Relaxed structures from a DFT study of interstitial H in amorphous In-Ti oxide (In:Ti = 5:1)

They can include metastable forms and reference structures, such as a clean host or a free molecule. Learned potentials proposed many of the starting structures, and made any amorphous part.

A periodic cell (HIn50O95Ti10, charge +1), relaxed in r2SCAN:
156
Lattice="12.7301 0 0 0 12.7301 0 0 0 12.7301" pbc="T T T"
O 4.517 3.568 0.143
In 0.969 2.427 0.171
In 2.718 8.575 0.393
O 4.928 8.931 0.518
O 12.367 6.153 0.592
O 8.607 11.299 0.698
Ti 7.145 12.46 0.79
O 12.71 0.767 0.905
O 5.709 11.434 0.858
In 6.71 7.96 0.998
O 10.13 3.856 1.1
O 8.438 6.676 1.113
In 12.046 8.105 1.06
O 2.841 6.469 1.307
O 6.114 1.583 1.435
In 4.008 1.894 1.374
In 4.757 5.388 1.361
O 0.896 3.864 1.677
In 8.331 4.702 1.667
In 10.391 10.928 1.847
O 10.388 0.394 1.926
In 11.728 4.76 2.003
In 4.048 10.856 2.038
O 3.315 0.057 2.06
H 9.395 2.554 2.091
O 6.389 4.301 2.209
O 10.693 8.948 2.329
O 7.828 9.145 2.318
O 2.611 9.442 2.329
Ti 12.226 0.38 2.705
O 5.851 7.009 2.726
O 7.552 12.684 2.706
O 12.436 11.333 2.781
O 8.84 2.408 2.891
In 9.075 7.607 2.99
O 0.613 7.861 3.103
O 3.008 2.651 3.179
O 10.784 6.258 3.168
In 2.476 6.631 3.417
In 6.761 2.023 3.49
O 4.208 5.23 3.527
Ti 9.35 0.576 3.631
O 0.783 1.244 3.649
O 5.257 10.325 3.603
In 7.292 10.753 3.563
In 1.082 9.91 3.681
In 0.95 3.351 3.828
O 11.552 3.616 3.802
O 8.288 5.546 3.752
O 9.43 11.266 3.861
In 2.801 0.616 3.97
Ti 6.367 5.461 3.971
O 11.02 0.726 4.383
In 5.321 8.388 4.402
O 5.02 1.337 4.49
O 1.265 5.323 4.495
In 11.873 7.489 4.544
In 4.213 3.47 4.724
O 2.207 11.406 4.7
O 6.295 3.768 4.756
In 10.084 4.88 4.781
O 3.272 8.011 4.763
O 8.253 1.155 4.981
O 9.73 8.027 5.045
O 7.246 9.287 5.104
O 12.298 9.508 5.228
O 6.085 6.615 5.363
In 10.232 10.094 5.435
In 11.301 2.028 6.024
O 11.468 6.044 5.998
O 2.978 0.879 6.057
O 0.426 3.022 6.142
O 6.561 11.736 6.051
O 9.977 3.573 6.35
In 4.992 0.321 6.391
O 3.084 3.812 6.385
In 0.645 5.245 6.513
Ti 2.153 11.643 6.574
Ti 6.793 9.965 6.735
In 3.089 8.046 6.824
O 5.108 9.162 6.807
O 8.981 11.035 6.844
In 8.191 0.299 6.88
O 8.423 5.881 6.865
Ti 9.429 7.56 7.077
O 1.821 9.927 7.066
O 1.091 7.272 7.226
O 0.828 12.704 7.197
O 10.631 8.955 7.294
O 10.252 0.9 7.449
In 1.977 2.164 7.399
O 4.183 6.281 7.398
In 6.404 6.333 7.434
O 7.821 8.406 7.613
In 12.681 9.123 7.642
O 3.758 11.717 7.579
O 6.307 1.282 7.704
O 5.696 4.3 7.827
Ti 3.668 4.633 8.048
In 9.577 4.636 8.125
O 1.615 4.85 8.378
O 10.225 6.669 8.527
O 6.447 10.588 8.645
O 3.605 2.744 8.746
Ti 6.349 2.865 8.681
In 9.963 11.236 8.726
In 4.318 10.126 8.825
O 8.128 3.176 8.88
O 3.202 8.311 8.937
O 11.988 10.774 8.853
O 8.353 0.02 9.054
In 0.081 12.726 9.147
O 0.854 1.944 9.15
In 9.701 1.672 9.444
O 10.835 3.537 9.393
In 1.58 6.942 9.442
O 6.609 6.772 9.586
O 0.012 8.377 9.689
In 7.277 8.896 9.75
O 3.866 5.147 9.898
O 9.191 9.77 9.917
In 0.185 3.733 9.962
O 10.992 0.142 10.135
In 6.619 12.294 10.064
O 5.72 2.657 10.406
In 11.131 7.059 10.408
O 5.155 8.995 10.543
O 4.559 11.689 10.493
O 0.117 5.777 10.553
In 4.625 6.947 10.605
O 1.05 11.701 10.702
In 3.666 3.209 10.839
O 9.684 5.66 10.984
In 12.468 10.035 11.117
O 2.612 7.163 11.428
O 6.948 10.716 11.43
O 1.793 3.873 11.544
In 7.74 6.157 11.509
In 2.782 12.28 11.539
O 9.386 1.807 11.59
O 12.007 2.711 11.721
In 10.084 3.762 11.724
O 7.776 8.256 11.776
O 6.915 0.632 11.9
O 10.91 8.526 11.911
In 9.193 9.869 11.97
Ti 5.232 10.269 11.958
O 2.875 1.484 12.229
In 10.992 0.594 12.259
In 6.552 2.657 12.336
O 7.864 4.188 12.302
O 5.721 6.346 12.402
O 11.054 11.157 12.442
In 1.454 5.697 12.488
O 3.36 10.641 12.583
O 0.759 9.109 12.727

A periodic cell (HIn50O95Ti10, charge +1), relaxed in HSE06:
156
Lattice="12.7301 0 0 0 12.7301 0 0 0 12.7301" pbc="T T T"
In 0.956 2.433 0.162
O 4.514 3.551 0.152
In 2.713 8.587 0.403
O 4.934 8.932 0.522
O 12.409 6.161 0.593
O 8.597 11.268 0.696
Ti 7.143 12.433 0.8
O 12.658 0.795 0.89
O 5.694 11.444 0.855
In 6.708 7.952 1.004
In 12.041 8.103 1.019
O 10.124 3.867 1.1
O 8.436 6.676 1.102
In 4.752 5.393 1.35
O 2.844 6.474 1.306
In 4.003 1.88 1.391
O 6.104 1.591 1.462
In 8.335 4.71 1.649
O 0.878 3.844 1.673
In 10.394 10.933 1.833
O 10.372 0.37 1.945
In 11.731 4.77 1.978
O 3.343 0.052 2.108
H 9.36 2.522 2.102
In 4.056 10.856 2.059
O 6.399 4.366 2.172
O 10.692 8.95 2.266
O 7.835 9.111 2.328
O 2.591 9.478 2.318
Ti 12.209 0.393 2.69
O 5.865 7.017 2.735
O 7.54 12.646 2.7
O 12.433 11.361 2.758
O 8.821 2.359 2.901
In 9.095 7.597 2.975
O 10.806 6.284 3.143
O 0.638 7.865 3.14
O 3.016 2.639 3.19
In 2.49 6.631 3.422
In 6.753 1.953 3.527
O 4.225 5.227 3.504
In 7.31 10.715 3.544
Ti 9.355 0.548 3.638
O 0.779 1.246 3.61
O 5.283 10.287 3.584
O 8.307 5.54 3.737
In 1.06 9.933 3.665
In 0.945 3.345 3.805
O 11.565 3.652 3.776
Ti 6.379 5.451 3.936
O 9.44 11.256 3.857
In 2.787 0.62 3.996
O 11.013 0.767 4.372
In 5.353 8.365 4.409
O 5.006 1.326 4.538
O 1.348 5.276 4.501
In 11.866 7.522 4.539
In 4.216 3.482 4.71
O 6.294 3.75 4.689
In 10.118 4.905 4.747
O 2.182 11.411 4.705
O 3.319 7.978 4.77
O 8.239 1.096 4.976
O 9.722 8.028 5.045
O 7.244 9.323 5.132
O 12.266 9.533 5.183
O 6.102 6.577 5.351
In 10.223 10.094 5.447
O 11.518 6.041 5.948
In 11.282 2.06 6.021
O 2.951 0.858 6.085
O 0.421 3.019 6.129
O 6.538 11.739 6.15
O 9.984 3.623 6.32
In 4.97 0.33 6.437
O 3.139 3.776 6.403
In 0.669 5.254 6.487
Ti 2.138 11.624 6.576
In 3.088 8.041 6.818
O 5.116 9.152 6.82
Ti 6.76 9.967 6.76
In 8.181 0.302 6.896
O 8.402 5.918 6.903
O 9.046 11.08 6.86
O 1.789 9.912 7.033
Ti 9.402 7.584 7.092
O 1.098 7.272 7.229
O 0.815 12.645 7.213
O 10.652 8.93 7.28
O 10.211 0.971 7.438
In 1.97 2.18 7.393
O 4.173 6.266 7.403
In 6.378 6.301 7.432
O 7.843 8.455 7.625
O 3.735 11.688 7.583
O 6.298 1.323 7.7
In 12.68 9.116 7.662
O 5.689 4.29 7.863
Ti 3.655 4.626 8.06
In 9.573 4.644 8.103
O 1.633 4.858 8.344
O 10.21 6.673 8.524
Ti 6.363 2.87 8.703
O 6.434 10.572 8.678
O 3.561 2.764 8.78
In 4.316 10.127 8.845
In 9.962 11.252 8.754
O 8.129 3.196 8.878
O 3.188 8.336 8.915
O 11.977 10.754 8.897
O 8.339 0.039 9.067
O 0.808 1.952 9.103
In 0.095 12.712 9.151
In 9.706 1.694 9.428
O 10.827 3.562 9.379
In 1.598 6.951 9.429
O 6.605 6.787 9.582
O 0.025 8.364 9.689
In 7.265 8.892 9.764
O 3.866 5.16 9.904
O 9.149 9.816 9.933
In 0.178 3.729 9.955
O 10.997 0.157 10.099
In 6.64 12.271 10.105
O 5.721 2.647 10.417
In 11.146 7.037 10.385
O 0.14 5.772 10.524
O 4.562 11.693 10.508
In 4.64 6.941 10.621
O 5.132 8.991 10.56
O 1.054 11.714 10.716
In 3.675 3.229 10.853
O 9.704 5.667 11.026
In 12.473 10.03 11.103
O 2.623 7.176 11.427
O 1.801 3.876 11.549
In 7.755 6.157 11.522
O 6.92 10.702 11.458
In 2.789 12.277 11.548
O 9.424 1.806 11.568
O 12.017 2.74 11.701
In 10.083 3.759 11.727
O 7.779 8.251 11.777
O 6.943 0.632 11.936
O 10.92 8.521 11.871
In 9.202 9.847 11.973
Ti 5.216 10.261 11.969
In 10.998 0.58 12.221
O 2.852 1.47 12.262
O 7.857 4.174 12.29
In 6.537 2.653 12.357
O 5.728 6.345 12.402
O 11.046 11.157 12.422
In 1.473 5.709 12.461
O 3.363 10.64 12.586
O 0.758 9.105 12.712

A periodic cell (HIn50O95Ti10, charge +1), relaxed in r2SCAN:
156
Lattice="12.7301 0 0 0 12.7301 0 0 0 12.7301" pbc="T T T"
In 6.282 3.04 0.03
O 0.826 9.162 0.013
In 0.883 2.424 0.169
O 4.211 3.762 0.289
In 2.783 8.662 0.445
O 4.971 9.041 0.533
Ti 7.289 12.3 0.517
O 8.677 11.099 0.634
O 12.465 6.154 0.663
O 0.036 0.698 0.892
O 5.74 11.555 0.883
O 10.301 3.938 0.976
In 6.709 7.97 0.967
O 8.41 6.578 1.083
In 12.153 8.11 1.067
In 4.676 5.578 1.374
O 2.79 6.577 1.362
In 3.73 2.03 1.507
O 5.785 1.776 1.636
O 10.393 0.355 1.724
In 8.486 4.53 1.747
O 0.899 3.768 1.756
In 10.459 10.911 1.852
O 6.388 4.517 2.023
In 11.779 4.763 2.054
In 4.061 11.009 2.084
O 3.232 0.146 2.232
O 10.712 8.906 2.253
O 7.836 9.076 2.305
O 2.663 9.553 2.363
O 7.651 12.69 2.374
Ti 12.232 0.394 2.693
O 8.568 2.528 2.714
O 5.756 7.116 2.69
O 12.432 11.34 2.834
In 9.116 7.568 2.915
O 0.651 7.914 3.08
Ti 9.254 0.912 3.205
O 10.798 6.247 3.181
O 2.935 2.696 3.402
In 7.413 10.788 3.411
O 4.181 5.287 3.542
In 2.463 6.667 3.48
In 6.642 1.98 3.584
O 5.358 10.457 3.569
O 0.756 1.215 3.696
O 8.289 5.564 3.715
In 1.125 9.951 3.71
O 9.473 11.225 3.767
In 0.91 3.355 3.911
O 11.497 3.679 3.912
Ti 6.362 5.539 3.851
O 10.905 0.915 4.117
In 2.785 0.662 4.182
In 5.338 8.512 4.384
O 1.166 5.398 4.519
In 11.916 7.478 4.501
O 6.287 3.843 4.653
O 8.179 1.026 4.803
O 4.97 1.398 4.783
In 4.232 3.574 4.782
O 3.291 8.079 4.767
O 2.258 11.406 4.781
In 10.003 4.976 4.879
O 9.743 8.012 5
O 7.275 9.444 5.071
O 12.349 9.472 5.227
O 6.157 6.698 5.258
In 10.276 10.068 5.325
In 11.254 2.098 5.823
O 11.423 6.155 6.047
O 0.423 2.995 6.082
O 2.878 0.893 6.298
O 6.546 11.863 6.337
O 9.977 3.612 6.403
O 3.098 3.906 6.426
In 0.545 5.232 6.547
Ti 2.123 11.593 6.643
In 8.407 0.204 6.663
In 4.933 0.406 6.699
Ti 6.836 10.009 6.723
O 8.468 5.848 6.813
In 3.16 8.043 6.836
O 5.153 9.194 6.755
O 9.058 10.943 6.785
Ti 9.53 7.537 7.032
O 1.88 9.827 7.111
O 0.646 12.433 7.128
O 10.315 0.925 7.301
O 4.299 6.294 7.298
In 6.483 6.419 7.341
O 1.219 7.152 7.323
O 10.699 8.922 7.268
In 1.944 2.365 7.501
O 7.867 8.377 7.536
In 0.011 9.037 7.669
O 3.708 11.694 7.717
O 5.736 4.318 7.88
Ti 3.825 4.66 8.004
In 9.494 4.612 8.21
O 1.383 4.511 8.327
O 5.98 1.184 8.379
O 10.245 6.633 8.514
O 6.476 10.491 8.687
In 10.006 11.137 8.691
O 3.72 2.856 8.835
O 8.057 3.115 8.949
In 4.345 10.106 8.871
O 12.013 10.639 8.929
O 8.413 12.68 8.865
Ti 6.24 2.935 8.97
O 3.355 8.252 8.982
In 0.099 12.637 9.108
O 0.939 1.811 9.224
In 9.691 1.588 9.356
O 10.785 3.451 9.401
In 1.69 6.838 9.486
O 6.575 6.791 9.516
O 0.11 8.273 9.69
In 7.331 8.803 9.7
O 3.532 5.379 9.789
In 6.595 12.333 9.793
In 0.133 3.65 9.939
O 9.191 9.72 9.902
O 10.987 0.062 10.034
In 11.18 6.945 10.383
O 4.571 11.76 10.523
O 0.16 5.721 10.561
In 4.651 7.035 10.557
O 5.257 9.101 10.623
O 5.674 3.215 10.692
O 1.103 11.637 10.653
In 3.568 3.367 10.894
O 9.651 5.55 10.873
In 12.55 9.957 11.07
O 9.34 1.604 11.536
O 2.673 7.24 11.501
O 6.974 11.106 11.518
In 2.757 12.346 11.512
O 11.971 2.55 11.648
O 1.695 3.884 11.579
In 10.002 3.606 11.688
In 7.822 6.126 11.661
O 7.789 8.284 11.769
H 5.631 0.702 11.907
O 6.575 0.922 11.853
O 11.008 8.399 11.881
In 9.358 9.728 11.94
Ti 5.251 10.406 11.978
In 11.028 0.5 12.193
O 2.874 1.533 12.252
O 5.72 6.374 12.341
O 7.934 4.112 12.362
O 11.13 11.067 12.393
In 1.499 5.752 12.482
O 3.414 10.771 12.632

A periodic cell (HIn50O95Ti10, charge +1), relaxed in HSE06:
156
Lattice="12.7301 0 0 0 12.7301 0 0 0 12.7301" pbc="T T T"
O 0.833 9.15 0.017
In 6.291 3.016 0.066
In 0.871 2.443 0.157
O 4.233 3.755 0.3
In 2.788 8.667 0.459
O 4.965 9.04 0.524
Ti 7.303 12.218 0.502
O 8.68 11.021 0.602
O 12.507 6.155 0.659
O 12.714 0.737 0.869
O 5.743 11.524 0.884
O 10.301 3.962 0.988
In 6.697 7.983 0.98
O 8.403 6.58 1.112
In 12.165 8.097 1.06
In 4.689 5.58 1.367
O 2.807 6.576 1.36
In 3.721 2.032 1.536
O 10.365 0.339 1.707
O 5.756 1.847 1.726
O 0.881 3.749 1.758
In 8.493 4.519 1.773
In 10.452 10.912 1.831
O 6.408 4.564 2.038
In 11.791 4.781 2.04
In 4.071 11.011 2.104
O 10.695 8.904 2.179
O 3.27 0.146 2.278
O 7.814 9.051 2.34
O 7.665 12.65 2.323
O 2.647 9.584 2.354
Ti 12.201 0.412 2.664
O 8.549 2.503 2.72
O 5.752 7.118 2.692
O 12.418 11.37 2.787
In 9.126 7.575 2.917
O 0.661 7.91 3.093
Ti 9.228 0.896 3.173
O 10.823 6.281 3.163
O 2.926 2.682 3.422
In 7.422 10.778 3.413
O 4.2 5.278 3.528
In 2.48 6.663 3.477
In 6.63 1.988 3.64
O 5.374 10.433 3.563
O 0.74 1.209 3.651
O 8.303 5.566 3.719
In 1.093 9.978 3.671
O 9.479 11.199 3.748
Ti 6.364 5.538 3.837
In 0.902 3.343 3.897
O 11.506 3.713 3.891
O 10.879 0.955 4.074
In 2.753 0.661 4.201
In 5.357 8.502 4.385
O 1.254 5.351 4.526
In 11.914 7.512 4.508
O 6.274 3.859 4.652
O 8.149 0.956 4.766
O 4.965 1.417 4.841
In 4.221 3.585 4.778
In 10.044 5.021 4.845
O 3.326 8.046 4.767
O 2.22 11.404 4.777
O 9.74 8.01 5.007
O 7.284 9.486 5.096
O 6.166 6.693 5.248
O 12.32 9.504 5.154
In 10.277 10.069 5.323
In 11.218 2.143 5.783
O 11.486 6.139 6.006
O 0.408 2.976 6.054
O 2.853 0.856 6.312
O 9.949 3.663 6.349
O 6.551 11.864 6.401
O 3.135 3.845 6.451
In 0.583 5.231 6.525
Ti 2.112 11.56 6.635
In 8.418 0.193 6.65
In 4.92 0.397 6.721
O 5.165 9.17 6.747
Ti 6.806 9.997 6.737
In 3.153 8.021 6.827
O 9.161 10.988 6.799
O 8.435 5.9 6.856
Ti 9.493 7.572 7.055
O 1.857 9.794 7.079
O 10.743 8.877 7.247
O 0.645 12.357 7.153
O 10.263 1.017 7.266
O 4.253 6.25 7.277
In 6.429 6.391 7.329
O 1.227 7.137 7.346
In 1.925 2.356 7.486
O 7.902 8.453 7.542
In 0.018 9.03 7.713
O 3.7 11.651 7.695
O 5.711 4.307 7.929
Ti 3.804 4.633 8.027
In 9.483 4.615 8.167
O 1.389 4.475 8.292
O 5.946 1.185 8.413
O 10.214 6.635 8.524
O 6.447 10.474 8.698
In 10.006 11.157 8.729
O 3.687 2.865 8.878
O 8.041 3.126 8.932
In 4.332 10.1 8.885
O 8.41 12.697 8.866
Ti 6.24 2.926 8.995
O 3.358 8.259 8.962
O 12 10.621 8.973
In 0.115 12.618 9.118
O 0.903 1.807 9.185
In 9.694 1.617 9.329
O 10.775 3.485 9.372
O 6.506 6.857 9.437
In 1.715 6.858 9.488
O 0.136 8.272 9.709
In 7.314 8.803 9.712
O 3.529 5.393 9.796
In 6.592 12.311 9.765
In 0.133 3.651 9.912
O 9.149 9.754 9.912
O 10.991 0.086 9.991
In 11.2 6.921 10.361
O 0.187 5.718 10.527
O 4.56 11.772 10.529
In 4.663 7.04 10.559
O 5.231 9.112 10.641
O 5.683 3.165 10.715
O 1.113 11.65 10.671
In 3.586 3.385 10.92
O 9.68 5.564 10.947
In 12.568 9.955 11.082
O 9.385 1.629 11.5
O 2.69 7.254 11.505
O 6.934 11.122 11.506
In 2.762 12.358 11.528
O 11.984 2.59 11.621
O 1.714 3.896 11.585
In 10.016 3.614 11.701
In 7.874 6.123 11.76
O 7.794 8.267 11.77
O 11.036 8.379 11.852
In 9.396 9.676 11.928
H 5.692 0.682 11.952
O 6.628 0.925 11.957
Ti 5.224 10.414 11.979
In 11.032 0.497 12.158
O 2.849 1.529 12.298
O 5.743 6.377 12.336
O 7.933 4.095 12.399
O 11.133 11.072 12.361
In 1.521 5.766 12.457
O 3.416 10.783 12.636

A periodic cell (HIn50O95Ti10, charge -1), relaxed in r2SCAN:
156
Lattice="12.7301 0 0 0 12.7301 0 0 0 12.7301" pbc="T T T"
O 0.858 9.216 0.049
In 1.808 5.444 0.068
In 0.975 2.309 0.169
O 3.718 4.002 0.358
Ti 7.397 12.208 0.356
In 2.785 8.632 0.491
O 4.928 8.941 0.46
O 12.667 6.134 0.611
O 8.808 11.022 0.679
O 10.251 3.986 0.789
In 6.684 7.944 0.999
O 5.877 11.315 0.96
O 8.371 6.524 1.076
In 12.231 8.046 1.057
O 0.463 0.824 1.439
O 5.861 1.947 1.533
In 3.826 2.118 1.456
In 4.766 5.511 1.462
O 2.919 6.64 1.493
O 0.971 3.825 1.631
In 8.416 4.485 1.693
O 10.562 0.32 1.839
In 11.78 4.74 1.867
In 10.563 10.862 1.966
In 4.115 11.044 2.078
O 3.378 0.219 2.221
O 6.394 4.514 2.262
O 10.779 8.838 2.263
O 7.859 9.05 2.297
O 2.698 9.597 2.381
O 7.702 12.679 2.385
O 8.642 2.561 2.753
O 5.79 7.128 2.776
Ti 12.308 0.397 2.921
In 9.124 7.523 2.884
O 12.478 11.31 2.987
O 10.853 6.231 3.077
O 0.693 7.903 3.133
Ti 9.222 0.884 3.257
In 7.386 10.792 3.346
O 2.945 2.724 3.368
In 6.67 2.117 3.517
In 2.525 6.679 3.566
O 5.339 10.455 3.631
O 11.592 3.638 3.7
O 4.214 5.296 3.663
O 8.334 5.577 3.737
In 1.192 9.921 3.782
O 9.471 11.192 3.798
In 0.948 3.367 3.871
Ti 6.415 5.535 3.985
In 2.786 0.68 4.125
O 0.723 1.244 4.135
O 10.852 0.912 4.251
In 5.333 8.525 4.45
O 1.257 5.353 4.541
In 11.874 7.513 4.48
O 5.024 1.45 4.679
In 10.125 4.882 4.684
O 8.158 1.05 4.821
O 6.307 3.874 4.819
O 3.25 8.164 4.833
O 2.276 11.423 4.829
In 4.224 3.56 4.854
O 9.733 8.012 4.973
O 7.279 9.474 5.096
O 12.339 9.48 5.273
O 6.111 6.745 5.36
In 10.232 10.082 5.385
In 11.291 2.091 5.924
O 11.434 6.064 5.934
O 2.991 0.897 6.214
O 9.853 3.562 6.203
O 0.363 3.114 6.25
O 6.574 11.871 6.301
O 3.028 3.769 6.475
In 0.583 5.306 6.537
In 4.999 0.426 6.583
In 8.381 0.269 6.709
Ti 2.196 11.647 6.69
O 5.146 9.181 6.849
Ti 6.857 10.036 6.752
O 9.008 10.999 6.842
O 8.345 5.919 6.86
In 3.069 8.056 6.896
Ti 9.409 7.573 6.997
O 10.62 8.954 7.247
O 1.836 9.934 7.202
O 0.874 0.005 7.319
O 4.129 6.262 7.344
O 1.078 7.298 7.272
O 10.328 0.929 7.386
In 6.337 6.342 7.422
In 1.876 2.142 7.492
O 7.855 8.454 7.591
In 12.651 9.133 7.644
O 3.804 11.679 7.63
O 5.594 4.285 7.853
In 9.539 4.659 8.021
Ti 3.602 4.641 8.086
O 5.959 1.222 8.278
O 1.589 4.893 8.359
O 10.247 6.684 8.415
O 6.532 10.551 8.706
O 8.046 3.21 8.767
In 4.384 10.057 8.842
In 9.862 11.207 8.792
O 8.357 0.075 8.931
O 3.476 2.796 8.884
Ti 6.241 2.954 8.876
O 11.037 3.545 8.934
O 11.904 10.803 8.856
O 3.262 8.242 9.043
In 12.698 12.709 9.193
In 9.715 1.783 9.309
O 0.731 1.929 9.296
O 6.539 6.782 9.546
In 1.578 6.982 9.601
In 0.209 3.918 9.717
O 0.03 8.448 9.701
In 7.315 8.835 9.757
O 3.722 5.24 9.928
In 6.496 12.385 9.855
O 9.257 9.645 9.964
O 10.806 0.163 10.211
In 11.042 7.023 10.326
O 0.002 5.838 10.42
O 4.492 11.549 10.405
O 5.699 3.078 10.635
In 4.61 7.011 10.639
O 5.273 9.043 10.606
O 1.078 11.743 10.698
O 9.522 5.58 10.765
In 3.572 3.326 10.947
H 12.056 1.748 10.998
In 12.573 10.027 11.132
In 9.78 3.586 11.524
O 1.498 3.797 11.462
O 7.056 10.922 11.508
In 2.857 12.341 11.46
In 7.7 6.078 11.605
O 2.622 7.106 11.583
O 6.131 0.487 11.758
O 7.777 8.214 11.792
O 11.871 1.978 11.921
O 11.024 8.341 11.947
In 9.36 9.602 12.029
Ti 5.272 10.387 12.014
O 2.923 1.536 12.219
In 10.522 0.306 12.375
In 6.742 2.328 12.375
O 7.796 4.058 12.37
O 5.705 6.343 12.407
O 11.189 11.027 12.459
O 8.526 0.948 12.55
O 3.45 10.81 12.668

A periodic cell (HIn50O95Ti10, charge -1), relaxed in HSE06:
156
Lattice="12.7301 0 0 0 12.7301 0 0 0 12.7301" pbc="T T T"
O 0.862 9.199 0.042
In 1.813 5.446 0.063
In 0.973 2.318 0.165
Ti 7.403 12.165 0.336
O 3.708 3.997 0.362
In 2.787 8.633 0.504
O 4.927 8.951 0.469
O 12.683 6.142 0.61
O 8.799 10.972 0.667
O 10.243 4.006 0.796
O 5.86 11.332 0.938
In 6.673 7.958 1.02
In 12.227 8.046 1.035
O 8.361 6.528 1.091
In 4.762 5.513 1.445
O 0.452 0.861 1.458
In 3.826 2.104 1.466
O 2.92 6.638 1.496
O 5.853 1.992 1.558
O 0.958 3.831 1.616
In 8.417 4.478 1.709
O 10.556 0.305 1.826
In 11.778 4.758 1.852
In 10.549 10.863 1.96
In 4.125 11.039 2.087
O 6.405 4.57 2.24
O 10.77 8.842 2.207
O 3.408 0.213 2.259
O 7.848 9.028 2.333
O 2.682 9.621 2.376
O 7.711 12.643 2.372
O 8.615 2.528 2.734
O 5.783 7.133 2.782
Ti 12.297 0.41 2.909
In 9.132 7.524 2.887
O 12.468 11.331 2.956
O 10.866 6.262 3.066
Ti 9.211 0.876 3.228
O 0.706 7.906 3.16
O 2.946 2.71 3.366
In 7.402 10.78 3.36
In 6.661 2.081 3.545
O 4.23 5.286 3.644
In 2.543 6.679 3.57
O 5.361 10.423 3.608
O 11.607 3.683 3.683
O 8.343 5.572 3.73
In 0.947 3.361 3.842
In 1.163 9.947 3.755
O 9.486 11.168 3.799
Ti 6.408 5.532 3.956
In 2.77 0.677 4.14
O 0.717 1.247 4.119
O 10.844 0.96 4.211
O 1.336 5.311 4.547
In 11.873 7.541 4.484
In 5.36 8.512 4.457
O 5.024 1.45 4.718
In 10.153 4.925 4.665
O 8.159 1.013 4.796
In 4.219 3.563 4.839
O 6.297 3.868 4.771
O 3.298 8.124 4.847
O 2.248 11.422 4.832
O 9.732 8.008 4.982
O 7.275 9.506 5.128
O 12.322 9.501 5.239
O 6.119 6.72 5.353
In 10.236 10.076 5.394
In 11.27 2.126 5.897
O 11.49 6.064 5.9
O 2.984 0.868 6.226
O 0.359 3.103 6.238
O 9.858 3.611 6.169
O 6.583 11.881 6.357
O 3.073 3.721 6.488
In 0.611 5.301 6.512
In 4.995 0.423 6.613
In 8.401 0.261 6.696
Ti 2.194 11.627 6.688
Ti 6.837 10.035 6.777
O 8.327 5.957 6.892
In 3.068 8.039 6.897
O 5.167 9.175 6.864
O 9.08 11.029 6.853
Ti 9.388 7.599 7.025
O 10.653 8.919 7.234
O 1.821 9.919 7.178
O 4.102 6.23 7.338
O 1.089 7.288 7.293
O 0.891 12.696 7.344
O 10.294 1.002 7.361
In 6.301 6.309 7.415
In 1.865 2.133 7.48
O 7.891 8.519 7.602
O 3.798 11.646 7.619
In 12.659 9.128 7.666
O 5.581 4.27 7.89
In 9.527 4.662 7.991
Ti 3.583 4.618 8.095
O 5.926 1.235 8.312
O 1.589 4.858 8.323
O 10.214 6.685 8.431
O 6.513 10.551 8.727
O 8.035 3.221 8.76
In 9.86 11.229 8.819
O 8.354 0.091 8.928
O 3.435 2.805 8.909
Ti 6.245 2.953 8.902
O 11.028 3.582 8.921
In 4.381 10.057 8.86
O 11.894 10.798 8.873
O 3.264 8.252 9.028
In 12.709 12.695 9.202
In 9.719 1.807 9.304
O 0.698 1.929 9.26
O 6.499 6.832 9.497
In 1.595 7.002 9.608
In 0.212 3.916 9.688
O 0.051 8.456 9.711
In 7.296 8.84 9.773
O 3.709 5.247 9.926
In 6.5 12.387 9.858
O 9.216 9.685 9.976
O 10.809 0.176 10.18
In 11.057 6.994 10.317
O 0.026 5.838 10.378
O 4.484 11.555 10.419
In 4.624 7.003 10.635
O 5.25 9.046 10.625
O 5.695 3.068 10.651
O 1.084 11.743 10.706
O 9.532 5.599 10.834
H 12.051 1.742 10.99
In 3.571 3.339 10.956
In 12.583 10.027 11.134
In 9.761 3.588 11.531
O 1.49 3.799 11.459
O 7.025 10.916 11.514
In 2.855 12.337 11.474
O 2.636 7.106 11.589
In 7.737 6.09 11.692
O 6.161 0.49 11.757
O 7.773 8.219 11.803
O 11.896 1.921 11.925
O 11.034 8.328 11.916
In 9.379 9.577 12.02
Ti 5.255 10.389 12.017
O 2.911 1.528 12.238
In 10.522 0.294 12.352
In 6.751 2.313 12.395
O 7.791 4.043 12.393
O 5.716 6.351 12.405
O 11.181 11.024 12.432
O 8.53 0.892 12.554
O 3.448 10.81 12.672
